Calculated properties

compound, system, method, remark, result
amorphous SiO2 surface with an OH density of 4.1 nm⁻², "reaction O-H* + Hf(OtBu)4 → O-Hf(OtBu)3* + tBuOH (Hf(OtBu)4 = tetrakis(tert-butoxo)hafnium) at a full inhibitor layer of acetic acid (bound by AcOH + OH* → C2H3O2* + H2O; 3.4 per nm²), less one molecule per cell,, 10 Pa gas pressure, 1.45 nm² cell", transition-state theory on HSE06-D3(BJ)//r²SCAN+rVV10, not checked against measurements; an unconfirmed saddle; one patch of a glass that a learned potential made; the separated products may be too high; the slab has a lower form; with estimated vibrations, "log10 of the site-normalized net reaction rate in s⁻¹ at 150 °C, with competing channels neglected 2.3; log10 of the site-normalized net reaction rate in s⁻¹ at 250 °C, with competing channels neglected 0.6; log10 of the site-normalized net reaction rate in s⁻¹ at 350 °C, with competing channels neglected -0.5"
clean Ru(0001), "reaction Hf(NMe2)4 → Hf(NMe2)3* + NMe2* (Hf(NMe2)4 = tetrakis(dimethylamido)hafnium) at a full inhibitor layer of iodoethane (bound by EtI → C2H4* + I* + ½ H2; 2.5 per nm²), less one molecule per cell,, 10 Pa gas pressure, 1.57 nm² cell", transition-state theory on r²SCAN+rVV10, "not checked against measurements; the inhibitors move aside, over an unknown barrier; the product can fall back, so it assumes a further step that takes 1 s; with estimated vibrations", "log10 of the site-normalized net reaction rate in s⁻¹ at 150 °C, with competing channels neglected -4.3; log10 of the site-normalized net reaction rate in s⁻¹ at 250 °C, with competing channels neglected -7.3; log10 of the site-normalized net reaction rate in s⁻¹ at 350 °C, with competing channels neglected -9.3"
clean W(110), "reaction [C5H7O2]* + Mo(cht)(CO)3 → [C5H7O2]Mo(cht)(CO)2* + CO (Mo(cht)(CO)3 = tricarbonyl(cycloheptatriene)molybdenum) at a full inhibitor layer of acetylacetone (enol) (bound by Hacac → C5H7O2* + ½ H2; 2.7 per nm²), 10 Pa gas pressure, 1.48 nm² cell", transition-state theory on rev-vdW-DF2//r²SCAN+rVV10, "not checked against measurements; a spectator ligand has slipped on or left its metal; from a constrained structure, not a true saddle; the product can fall back, so it assumes a further step that takes 1 s; with estimated vibrations", "log10 of the site-normalized net reaction rate in s⁻¹ at 150 °C, with competing channels neglected -27.4; log10 of the site-normalized net reaction rate in s⁻¹ at 250 °C, with competing channels neglected -23.1; log10 of the site-normalized net reaction rate in s⁻¹ at 350 °C, with competing channels neglected -20.1"
amorphous Al2O3 surface with an OH density of 7.2 nm⁻², "reaction [C2H3O2]* + MoCp2H2 → H* + [C2H3O2]MoH(C5H5)2* (MoCp2H2 = bis(cyclopentadienyl)dihydridomolybdenum) at a full inhibitor layer of acetic acid (bound by AcOH + OH* → C2H3O2* + H2O; 5.4 per nm²), less one molecule per cell,, 10 Pa gas pressure, 1.11 nm² cell", transition-state theory on r²SCAN+rVV10, "not checked against measurements; from a constrained structure, not a true saddle; one patch of a glass that a learned potential made; the product can fall back, so it assumes a further step that takes 1 s; the reference layer relaxed to a lower form; the slab has a lower form; with estimated vibrations", "log10 of the site-normalized net reaction rate in s⁻¹ at 150 °C, with competing channels neglected -28.3; log10 of the site-normalized net reaction rate in s⁻¹ at 250 °C, with competing channels neglected -25.5; log10 of the site-normalized net reaction rate in s⁻¹ at 350 °C, with competing channels neglected -23.6"
amorphous Si3N4 with 4.3 NH2 and 4.3 NH per nm², "reaction N-H* + Si(nPr)Cl3 → N-Si(nPr)Cl2* + HCl (Si(nPr)Cl3 = trichloro(propyl)silane), 1.16 nm² cell, gas at 10 Pa", transition-state theory on ωB97M-V//r²SCAN+rVV10, r2SCAN+rVV10 missed its lab check on sticking probabilities; its edge-sharing tetrahedra may be unusually reactive; one patch of a glass that a learned potential made; the slab has a lower form, "log10 of the site-normalized net reaction rate in s⁻¹ at 150 °C, with competing channels neglected -1.2; log10 of the site-normalized net reaction rate in s⁻¹ at 250 °C, with competing channels neglected -1.6; log10 of the site-normalized net reaction rate in s⁻¹ at 350 °C, with competing channels neglected -1.8; log10 of the site-normalized net reaction rate in s⁻¹ at 450 °C, with competing channels neglected -1.9"
TiN(100) (clean surface), "reaction [C4H7O]* + Hf(NMe2)4 → NMe2* + [C4H7O]Hf(NMe2)3* (Hf(NMe2)4 = tetrakis(dimethylamido)hafnium) at a full inhibitor layer of butanal (bound by butanal → C4H7O* + ½ H2; 5.6 per nm²), 10 Pa gas pressure, 1.78 nm² cell", transition-state theory on r²SCAN+rVV10, "not checked against measurements; from a constrained structure, not a true saddle; the final products' energy is unknown; with estimated vibrations", "log10 of the site-normalized net reaction rate in s⁻¹ at 150 °C, with competing channels neglected -40.2; log10 of the site-normalized net reaction rate in s⁻¹ at 250 °C, with competing channels neglected -34.0; log10 of the site-normalized net reaction rate in s⁻¹ at 350 °C, with competing channels neglected -29.7"
amorphous HfO2 surface with an OH density of 6.7 nm⁻², "reaction [C4H9S]* + MoO2Cl2 → Cl* + [C4H9S]MoO2Cl at a full inhibitor layer of butanethiol (bound by BuSH + OH* → C4H9S* + H2O; 3.3 per nm²), less one molecule per cell,, 10 Pa gas pressure, 1.19 nm² cell", transition-state theory on ωB97M-V//r²SCAN+rVV10, "not checked against measurements; from a constrained structure, not a true saddle; one patch of a glass that a learned potential made; the constraint may raise the top; with estimated vibrations", "log10 of the site-normalized net reaction rate in s⁻¹ at 250 °C, with competing channels neglected 3.6; log10 of the site-normalized net reaction rate in s⁻¹ at 400 °C, with competing channels neglected 3.8; log10 of the site-normalized net reaction rate in s⁻¹ at 550 °C, with competing channels neglected 3.7"
amorphous Ta2O5 surface with an OH density of 4.7 nm⁻², "reaction [C4H12NSi]* + Ru(tmm)(CO)3 → [C4H12NSi]Ru(tmm)(CO)2* + CO (Ru(tmm)(CO)3 = tricarbonyl(trimethylenemethane)ruthenium) at a full inhibitor layer of bis(dimethylamino)dimethylsilane (bound by SiMe2(NMe2)2 + H* → SiC4H12N* + C2H7N; 3.1 per nm²), less one molecule per cell,, 10 Pa gas pressure, 1.27 nm² cell", transition-state theory on optB88-vdW//r²SCAN+rVV10, not checked against measurements; an unconfirmed saddle; one patch of a glass that a learned potential made; the slab has a lower form; with estimated vibrations, "log10 of the site-normalized net reaction rate in s⁻¹ at 150 °C, with competing channels neglected -15.8; log10 of the site-normalized net reaction rate in s⁻¹ at 250 °C, with competing channels neglected -12.9; log10 of the site-normalized net reaction rate in s⁻¹ at 350 °C, with competing channels neglected -10.9"